Simulation summary

Formula  System  Method  Remark  Result
gaseous N2H4  name: hydrazine  binary-encounter-Bethe (BEB) theory on Hartree-Fock orbitals with an ωB97M-V threshold  -  maximum total electron-impact ionization cross section 5.32 Å²
gaseous SiH2Br  name: bromosilyl radical  binary-encounter-Bethe (BEB) theory on Hartree-Fock orbitals with an ωB97M-V threshold  not checked against measurements  maximum total electron-impact ionization cross section 8.21 Å²; electron kinetic energy at the ionisation cross-section peak (E_peak) 59 eV